Relaxed structures from a DFT study of Ti on Ge's site at the 90° Shockley partial in Ge (Fd-3m)

They can include metastable forms and reference structures, such as a clean host or a free molecule. Learned potentials proposed many of the starting structures, and made any amorphous part.

The defect in the dipole's cell (Ge575Ti, charge +2), relaxed in r2SCAN:
576
Lattice="19.6666 -19.7399 -0.006 21.9507 19.7399 -0.0039 0 0 16.0607" pbc="T T T"
Ge 24.101 -13.558 0.042
Ge 17.185 -13.549 0.037
Ge 19.497 -12.734 0.033
Ge 26.371 -12.689 0.035
Ge 12.456 -10.271 0.026
Ge 19.461 -10.268 -0.006
Ge 10.13 -6.036 0.047
Ge 32.099 3.545 0.036
Ge 32.084 6.065 0.027
Ge 34.414 6.966 0.034
Ge 27.42 9.456 0.001
Ge 22.749 10.282 -0.004
Ge 29.755 10.3 0.025
Ge 15.828 12.71 0.029
Ge 22.712 12.748 0.035
Ge 18.102 13.568 0.031
Ge 25.025 13.567 0.045
Ge 21.931 -16.854 0.094
Ge 17.295 -16.013 0.073
Ge 7.798 -6.938 0.05
Ge 10.118 -3.515 0.072
Ge 33.22 -3.068 0.054
Ge 5.275 -2.868 0.111
Ge 36.94 2.89 0.075
Ge 9.04 3.028 0.12
Ge 4.539 3.726 0.101
Ge 17.995 16.024 0.081
Ge 24.917 16.031 0.088
Ge 20.27 16.864 0.087
Ge 39.641 -0.408 0.152
Ge 2.578 0.422 0.19
Ge 37.302 0.429 0.187
Ge 32.912 -0.674 0.349
Ge 4.933 -0.408 0.264
Ge 9.482 0.65 0.551
Ge 30.668 -0.565 1.336
Ge 11.859 0.666 1.497
Ge 16.455 -0.412 1.772
Ge 18.818 0.413 1.84
Ge 29.772 -10.224 1.944
Ge 32.072 -7.069 1.946
Ge 27.535 -6.161 1.93
Ge 20.787 -3.694 1.917
Ge 27.601 -3.715 1.904
Ge 13.73 -3.626 1.903
Ge 16.133 -2.862 1.9
Ge 23.124 -2.86 1.917
Ge 29.896 -2.905 1.913
Ge 23.502 -0.415 1.887
Ge 25.928 0.377 1.902
Ge 26.134 2.848 1.932
Ge 19.111 2.869 1.898
Ge 12.307 3.047 1.868
Ge 28.534 3.616 1.941
Ge 21.445 3.705 1.912
Ge 14.62 3.755 1.883
Ge 14.68 6.197 1.927
Ge 16.98 7.001 1.947
Ge 10.121 7.101 1.944
Ge 13.678 -13.567 2.05
Ge 20.657 -13.559 2.049
Ge 16 -12.733 2.038
Ge 22.953 -12.732 2.043
Ge 15.972 -10.26 2.006
Ge 22.915 -10.271 1.999
Ge 11.292 -9.412 2.035
Ge 18.3 -9.449 1.995
Ge 25.208 -9.428 1.989
Ge 18.335 -6.98 1.957
Ge 25.233 -6.977 1.954
Ge 11.304 -6.904 2.042
Ge 20.665 -6.16 1.951
Ge 34.348 -6.23 2.04
Ge 13.662 -6.11 1.959
Ge 28.568 6.114 1.967
Ge 21.553 6.171 1.951
Ge 30.917 6.939 2.025
Ge 23.884 6.992 1.961
Ge 16.999 9.45 1.987
Ge 30.923 9.444 2.03
Ge 23.914 9.462 1.999
Ge 12.426 10.251 1.951
Ge 19.292 10.286 1.996
Ge 26.242 10.28 2.009
Ge 19.249 12.747 2.037
Ge 26.215 12.755 2.047
Ge 21.545 13.571 2.047
Ge 18.471 -16.845 2.094
Ge 20.768 -16.02 2.093
Ge 6.588 -6.143 2.065
Ge 34.274 -3.796 2.104
Ge 6.506 -3.668 2.105
Ge 36.51 -2.881 2.088
Ge 8.826 -2.767 2.119
Ge 33.401 2.8 2.062
Ge 5.687 2.895 2.12
Ge 35.712 3.699 2.067
Ge 7.912 3.823 2.116
Ge 7.848 6.255 2.054
Ge 21.431 16.032 2.091
Ge 23.727 16.857 2.103
Ge 1.46 -0.416 2.193
Ge 36.216 -0.418 2.215
Ge 40.727 0.427 2.173
Ge 6.046 0.442 2.296
Ge 33.869 0.357 2.328
Ge 8.427 -0.326 2.488
Ti 29.758 0.245 3.517
Ge 12.93 -0.312 3.578
Ge 19.945 -0.417 3.849
Ge 15.33 0.425 3.754
Ge 28.615 -7.027 3.941
Ge 30.921 -6.297 3.94
Ge 30.911 -3.887 3.924
Ge 17.285 -3.692 3.914
Ge 24.218 -3.703 3.931
Ge 19.645 -2.872 3.915
Ge 26.53 -2.878 3.921
Ge 12.559 -2.761 3.902
Ge 27.151 -0.487 3.937
Ge 22.304 0.422 3.857
Ge 15.675 2.873 3.882
Ge 22.586 2.88 3.915
Ge 17.993 3.696 3.906
Ge 24.948 3.698 3.918
Ge 11.259 3.932 3.9
Ge 18.097 6.159 3.949
Ge 11.261 6.333 3.94
Ge 13.576 7.039 3.937
Ge 19.489 -12.74 4.05
Ge 26.369 -12.694 4.049
Ge 12.465 -10.255 4.042
Ge 19.455 -10.274 4.009
Ge 26.332 -10.259 4.001
Ge 21.766 -9.453 4.002
Ge 14.8 -9.433 4.009
Ge 28.623 -9.445 3.952
Ge 14.827 -6.952 3.971
Ge 21.798 -6.99 3.964
Ge 17.179 -6.159 3.959
Ge 24.108 -6.16 3.959
Ge 29.758 2.777 3.957
Ge 32.138 3.611 4.044
Ge 32.11 6.107 4.038
Ge 25.043 6.168 3.963
Ge 20.408 6.993 3.959
Ge 27.394 6.971 3.971
Ge 34.43 6.99 4.049
Ge 13.574 9.46 3.957
Ge 20.438 9.458 3.999
Ge 27.421 9.458 4.01
Ge 15.865 10.271 3.997
Ge 22.75 10.281 4.008
Ge 29.758 10.296 4.041
Ge 15.825 12.709 4.041
Ge 22.713 12.747 4.048
Ge 18.096 13.573 4.047
Ge 21.931 -16.856 4.11
Ge 17.279 -16.02 4.093
Ge 17.176 -13.555 4.054
Ge 24.099 -13.561 4.057
Ge 7.801 -6.941 4.066
Ge 10.132 -6.038 4.063
Ge 10.12 -3.516 4.087
Ge 5.276 -2.869 4.126
Ge 33.089 -2.896 4.067
Ge 36.918 2.884 4.097
Ge 9.04 3.028 4.135
Ge 4.539 3.724 4.116
Ge 25.025 13.567 4.059
Ge 17.987 16.031 4.094
Ge 24.918 16.031 4.102
Ge 20.264 16.865 4.105
Ge 32.39 -0.496 4.167
Ge 39.607 -0.411 4.191
Ge 2.578 0.42 4.207
Ge 37.248 0.421 4.241
Ge 4.934 -0.409 4.279
Ge 9.487 0.65 4.566
Ge 11.864 0.666 5.511
Ge 29.762 -0.753 5.721
Ge 16.454 -0.411 5.785
Ge 18.816 0.413 5.849
Ge 25.774 0.398 5.799
Ge 32.072 -7.081 5.947
Ge 27.525 -3.822 5.935
Ge 20.771 -3.699 5.93
Ge 13.73 -3.626 5.918
Ge 16.132 -2.861 5.914
Ge 23.101 -2.864 5.926
Ge 23.409 -0.409 5.864
Ge 19.109 2.867 5.911
Ge 26.1 2.856 5.917
Ge 12.31 3.048 5.882
Ge 21.442 3.704 5.921
Ge 28.497 3.655 5.908
Ge 14.622 3.755 5.896
Ge 14.68 6.196 5.94
Ge 15.964 -10.27 6.022
Ge 22.9 -10.289 6.016
Ge 29.77 -10.225 5.959
Ge 18.293 -9.457 6.012
Ge 25.191 -9.459 6.008
Ge 18.328 -6.987 5.973
Ge 25.197 -7.02 5.975
Ge 20.657 -6.166 5.966
Ge 27.497 -6.245 5.96
Ge 34.328 -6.196 6.021
Ge 13.662 -6.111 5.974
Ge 29.843 -3.15 5.976
Ge 28.553 6.137 5.98
Ge 21.553 6.171 5.963
Ge 30.914 6.932 6.041
Ge 16.981 6.999 5.96
Ge 23.882 6.994 5.97
Ge 10.12 7.1 5.959
Ge 16.999 9.448 5.998
Ge 23.914 9.462 6.011
Ge 12.427 10.242 5.961
Ge 19.292 10.286 6.008
Ge 26.242 10.281 6.021
Ge 19.248 12.747 6.048
Ge 18.468 -16.848 6.107
Ge 20.764 -16.026 6.108
Ge 13.659 -13.583 6.067
Ge 20.65 -13.567 6.064
Ge 15.986 -12.747 6.057
Ge 22.946 -12.745 6.058
Ge 11.29 -9.413 6.052
Ge 11.303 -6.906 6.059
Ge 6.59 -6.143 6.079
Ge 6.508 -3.669 6.119
Ge 34.241 -3.747 6.054
Ge 36.487 -2.873 6.092
Ge 8.828 -2.767 6.133
Ge 33.352 2.789 6.084
Ge 5.687 2.894 6.135
Ge 35.681 3.677 6.092
Ge 7.912 3.822 6.131
Ge 7.848 6.254 6.069
Ge 30.923 9.44 6.05
Ge 26.216 12.755 6.06
Ge 21.545 13.57 6.06
Ge 21.431 16.031 6.103
Ge 23.727 16.856 6.116
Ge 1.461 -0.418 6.207
Ge 36 -0.435 6.202
Ge 33.528 0.301 6.247
Ge 40.728 0.425 6.186
Ge 6.05 0.442 6.31
Ge 8.43 -0.326 6.503
Ge 12.932 -0.311 7.593
Ge 29.085 0.337 7.796
Ge 15.332 0.426 7.77
Ge 17.279 -3.696 7.93
Ge 24.189 -3.704 7.946
Ge 19.637 -2.875 7.933
Ge 26.5 -2.89 7.93
Ge 12.56 -2.76 7.917
Ge 19.93 -0.417 7.868
Ge 26.736 -0.431 7.863
Ge 22.282 0.426 7.875
Ge 29.617 2.779 7.927
Ge 15.675 2.874 7.898
Ge 22.576 2.882 7.929
Ge 17.994 3.694 7.92
Ge 24.938 3.701 7.925
Ge 11.262 3.931 7.915
Ge 19.45 -10.279 8.026
Ge 26.331 -10.267 8.02
Ge 21.761 -9.457 8.017
Ge 28.625 -9.463 7.976
Ge 14.788 -9.448 8.025
Ge 14.82 -6.962 7.987
Ge 21.787 -6.994 7.982
Ge 28.619 -7.048 7.969
Ge 30.938 -6.356 7.963
Ge 17.172 -6.166 7.975
Ge 24.094 -6.164 7.976
Ge 30.947 -3.961 7.987
Ge 18.097 6.156 7.962
Ge 25.039 6.172 7.975
Ge 11.262 6.333 7.955
Ge 13.579 7.037 7.952
Ge 20.408 6.992 7.973
Ge 27.386 6.984 7.987
Ge 13.575 9.457 7.97
Ge 20.438 9.457 8.011
Ge 27.417 9.467 8.027
Ge 15.862 10.284 7.998
Ge 22.749 10.281 8.022
Ge 15.815 12.728 8.03
Ge 21.931 -16.858 8.123
Ge 17.274 -16.026 8.104
Ge 17.171 -13.561 8.069
Ge 24.098 -13.564 8.073
Ge 19.485 -12.744 8.065
Ge 26.368 -12.7 8.067
Ge 12.45 -10.28 8.058
Ge 7.8 -6.939 8.082
Ge 10.132 -6.037 8.078
Ge 10.121 -3.516 8.102
Ge 33.148 -2.997 8.112
Ge 5.278 -2.87 8.139
Ge 36.911 2.88 8.105
Ge 32.073 3.523 8.072
Ge 4.538 3.721 8.131
Ge 32.067 6.05 8.063
Ge 34.4 6.955 8.067
Ge 29.756 10.298 8.056
Ge 22.713 12.747 8.061
Ge 18.092 13.576 8.055
Ge 25.026 13.566 8.072
Ge 17.978 16.034 8.096
Ge 24.919 16.029 8.114
Ge 20.256 16.866 8.109
Ge 39.558 -0.413 8.168
Ge 2.583 0.419 8.217
Ge 37.17 0.408 8.192
Ge 9.043 3.027 8.15
Ge 4.937 -0.41 8.292
Ge 32.646 -0.615 8.463
Ge 9.489 0.65 8.582
Ge 11.867 0.666 9.528
Ge 30.332 -0.677 9.573
Ge 16.452 -0.412 9.805
Ge 27.567 -3.761 9.938
Ge 13.729 -3.628 9.934
Ge 29.876 -3.053 9.94
Ge 16.13 -2.863 9.931
Ge 23.088 -2.864 9.949
Ge 23.351 -0.407 9.905
Ge 18.812 0.414 9.873
Ge 25.684 0.432 9.886
Ge 19.107 2.869 9.928
Ge 26.064 2.878 9.945
Ge 12.311 3.048 9.899
Ge 21.44 3.706 9.939
Ge 28.464 3.658 9.941
Ge 14.624 3.756 9.914
Ge 15.963 -10.27 10.037
Ge 22.907 -10.281 10.03
Ge 29.774 -10.236 9.98
Ge 18.291 -9.456 10.027
Ge 25.199 -9.445 10.022
Ge 32.086 -7.104 9.978
Ge 18.324 -6.988 9.99
Ge 25.216 -6.998 9.986
Ge 20.651 -6.167 9.984
Ge 27.517 -6.199 9.966
Ge 13.66 -6.113 9.99
Ge 20.761 -3.702 9.95
Ge 28.54 6.14 9.994
Ge 14.681 6.198 9.958
Ge 21.55 6.172 9.979
Ge 16.982 7 9.97
Ge 23.879 6.995 9.987
Ge 10.122 7.092 9.977
Ge 16.998 9.45 10.002
Ge 23.912 9.464 10.027
Ge 12.433 10.224 9.984
Ge 19.292 10.285 10.021
Ge 26.239 10.286 10.038
Ge 18.467 -16.849 10.117
Ge 20.764 -16.025 10.12
Ge 13.663 -13.581 10.082
Ge 20.652 -13.565 10.078
Ge 15.988 -12.744 10.071
Ge 22.949 -12.74 10.073
Ge 11.286 -9.417 10.067
Ge 11.302 -6.908 10.073
Ge 34.353 -6.241 10.051
Ge 6.588 -6.142 10.094
Ge 34.288 -3.807 10.099
Ge 6.508 -3.668 10.135
Ge 36.513 -2.883 10.117
Ge 8.828 -2.767 10.149
Ge 33.373 2.788 10.111
Ge 5.687 2.893 10.149
Ge 35.695 3.684 10.104
Ge 7.912 3.819 10.147
Ge 7.848 6.25 10.086
Ge 30.902 6.929 10.06
Ge 30.918 9.438 10.065
Ge 19.247 12.746 10.057
Ge 26.213 12.759 10.076
Ge 21.544 13.569 10.071
Ge 21.429 16.031 10.109
Ge 23.725 16.855 10.125
Ge 1.447 -0.42 10.203
Ge 40.707 0.422 10.169
Ge 36.132 -0.43 10.264
Ge 6.051 0.441 10.324
Ge 33.749 0.337 10.399
Ge 8.431 -0.326 10.518
Ge 12.935 -0.311 11.612
Ge 29.267 0.339 11.615
Ge 26.876 -0.415 11.821
Ge 15.336 0.426 11.792
Ge 17.277 -3.696 11.948
Ge 26.531 -2.864 11.935
Ge 12.56 -2.761 11.933
Ge 19.92 -0.416 11.899
Ge 22.264 0.431 11.92
Ge 29.649 2.786 11.928
Ge 15.678 2.874 11.915
Ge 17.996 3.697 11.94
Ge 11.261 3.929 11.932
Ge 19.456 -10.272 12.04
Ge 26.334 -10.26 12.033
Ge 14.79 -9.446 12.04
Ge 21.768 -9.449 12.032
Ge 28.626 -9.45 11.987
Ge 14.82 -6.961 12.003
Ge 21.799 -6.985 11.995
Ge 28.625 -7.032 11.975
Ge 30.94 -6.33 11.97
Ge 17.171 -6.164 11.991
Ge 24.109 -6.15 11.988
Ge 30.95 -3.93 11.955
Ge 24.214 -3.688 11.955
Ge 19.633 -2.874 11.953
Ge 22.567 2.886 11.953
Ge 24.924 3.713 11.959
Ge 18.096 6.162 11.979
Ge 25.032 6.18 11.997
Ge 11.263 6.329 11.974
Ge 13.578 7.035 11.972
Ge 20.409 6.991 11.992
Ge 27.381 6.987 12.005
Ge 13.577 9.456 11.997
Ge 20.437 9.457 12.028
Ge 27.414 9.468 12.043
Ge 15.872 10.258 12.018
Ge 22.749 10.278 12.04
Ge 21.931 -16.856 12.135
Ge 17.287 -16.017 12.119
Ge 17.179 -13.553 12.083
Ge 24.099 -13.561 12.087
Ge 19.492 -12.737 12.079
Ge 26.37 -12.696 12.08
Ge 12.452 -10.275 12.073
Ge 7.799 -6.939 12.097
Ge 10.131 -6.037 12.093
Ge 10.12 -3.516 12.118
Ge 33.172 -3.024 12.124
Ge 36.929 2.885 12.122
Ge 32.091 3.54 12.085
Ge 4.539 3.723 12.144
Ge 32.075 6.061 12.077
Ge 34.407 6.961 12.081
Ge 29.753 10.298 12.072
Ge 15.838 12.691 12.053
Ge 22.71 12.746 12.076
Ge 18.105 13.566 12.073
Ge 25.023 13.566 12.089
Ge 18.003 16.023 12.116
Ge 24.915 16.03 12.129
Ge 20.276 16.863 12.128
Ge 5.274 -2.869 12.153
Ge 39.627 -0.411 12.197
Ge 2.572 0.419 12.221
Ge 37.281 0.424 12.233
Ge 9.041 3.026 12.167
Ge 4.93 -0.41 12.301
Ge 32.718 -0.64 12.487
Ge 9.486 0.649 12.598
Ge 30.362 -0.652 13.506
Ge 11.863 0.665 13.543
Ge 16.457 -0.412 13.83
Ge 27.596 -3.741 13.944
Ge 29.909 -3.023 13.932
Ge 16.132 -2.861 13.95
Ge 23.425 -0.403 13.907
Ge 18.821 0.414 13.906
Ge 25.791 0.428 13.868
Ge 12.31 3.046 13.915
Ge 28.486 3.657 13.947
Ge 14.623 3.755 13.93
Ge 22.914 -10.274 14.044
Ge 29.772 -10.226 13.993
Ge 18.297 -9.451 14.042
Ge 25.206 -9.434 14.035
Ge 32.079 -7.075 13.996
Ge 18.331 -6.983 14.003
Ge 25.228 -6.986 13.999
Ge 20.66 -6.161 13.997
Ge 27.529 -6.181 13.977
Ge 13.661 -6.111 14.005
Ge 20.776 -3.696 13.961
Ge 13.729 -3.626 13.951
Ge 23.109 -2.857 13.959
Ge 19.109 2.87 13.95
Ge 26.09 2.88 13.955
Ge 21.444 3.704 13.969
Ge 28.55 6.138 14.002
Ge 14.681 6.196 13.976
Ge 21.552 6.171 14.001
Ge 16.982 7 13.992
Ge 23.883 6.99 14.015
Ge 10.12 7.1 13.991
Ge 17 9.45 14.031
Ge 23.912 9.46 14.048
Ge 12.428 10.246 14.002
Ge 19.294 10.284 14.04
Ge 18.478 -16.844 14.133
Ge 20.773 -16.019 14.135
Ge 13.672 -13.573 14.096
Ge 20.658 -13.559 14.093
Ge 15.996 -12.738 14.085
Ge 22.954 -12.733 14.087
Ge 15.968 -10.264 14.052
Ge 11.289 -9.414 14.082
Ge 11.303 -6.906 14.089
Ge 34.366 -6.268 14.059
Ge 6.586 -6.142 14.109
Ge 34.318 -3.846 14.098
Ge 6.504 -3.667 14.149
Ge 36.53 -2.89 14.126
Ge 33.39 2.796 14.122
Ge 35.708 3.693 14.118
Ge 7.848 6.254 14.1
Ge 30.908 6.934 14.074
Ge 30.921 9.441 14.079
Ge 26.24 10.28 14.059
Ge 19.251 12.744 14.079
Ge 26.212 12.756 14.093
Ge 21.547 13.569 14.09
Ge 21.434 16.029 14.133
Ge 23.729 16.856 14.146
Ge 8.825 -2.767 14.163
Ge 1.472 -0.417 14.228
Ge 40.748 0.43 14.2
Ge 5.684 2.895 14.164
Ge 7.91 3.822 14.161
Ge 36.198 -0.429 14.26
Ge 6.041 0.441 14.337
Ge 33.843 0.353 14.37
Ge 8.424 -0.326 14.532
Ge 12.928 -0.312 15.626
Ge 29.333 0.338 15.582
Ge 26.939 -0.416 15.848
Ge 15.326 0.426 15.805
Ge 26.547 -2.858 15.943
Ge 12.557 -2.761 15.948
Ge 19.968 -0.418 15.918
Ge 22.344 0.418 15.941
Ge 29.663 2.789 15.938
Ge 15.673 2.873 15.931
Ge 11.259 3.931 15.945
Ge 26.338 -10.252 16.048
Ge 21.772 -9.445 16.046
Ge 28.629 -9.437 16.001
Ge 14.825 -6.957 16.017
Ge 21.805 -6.981 16.009
Ge 28.63 -7.017 15.99
Ge 30.937 -6.282 15.992
Ge 17.178 -6.161 16.005
Ge 24.116 -6.144 16.001
Ge 30.95 -3.866 15.987
Ge 17.287 -3.693 15.963
Ge 24.228 -3.683 15.967
Ge 19.649 -2.872 15.966
Ge 22.595 2.879 15.973
Ge 17.991 3.697 15.956
Ge 24.961 3.685 15.989
Ge 18.096 6.16 15.998
Ge 25.047 6.161 16.019
Ge 11.262 6.333 15.987
Ge 13.577 7.04 15.986
Ge 20.407 6.994 16.009
Ge 27.396 6.966 16.026
Ge 13.575 9.462 16.009
Ge 20.437 9.459 16.046
Ge 15.867 10.272 16.044
Ge 14.794 -9.441 16.055
